DFT results

crystal	case	theory	remark	result
C on the Si site at the (114)[11̄0] symmetric tilt grain boundary in C11b WSi₂	substituting for Si 1.1 Å from the boundary plane, one solute atom per 0.82 nm²	r2SCAN meta-GGA	not checked against measurements; the solute relaxes over 1 Å off that site	energy change on moving the solute from a substitutional site in bulk WSi₂ to the segregation site -1.05 eV
As in place of Si at the WSi₂(110) (tetragonal) / TiN(111) (Ti-terminated) coincidence interface	one solute atom per 0.71 nm², matched at 4:9 surface cells, rotated by 0.2°, TiN strained by 1.2% and 0.4%	GGA-PBEsol	not checked against measurements; an idealized interface, with no sites tried inside the TiN	min E_seg vs. substitutional solute in bulk WSi₂ (E_seg < 0: segregation favored) -0.63 eV
B_Si substitutional defect at the coincidence-site interface of tetragonal-phase WSi₂(110) and Ta-terminated WC-structured TaN(0001)	one solute atom per 0.71 nm², matched at 4:9 surface cells, rotated by 0.2°, TaN strained by 3.1% and 2.3%	RPBE	not checked against measurements; an idealized interface, with no sites tried inside the TaN	min E_seg vs. substitutional solute in bulk WSi₂ (E_seg < 0: segregation favored) -0.91 eV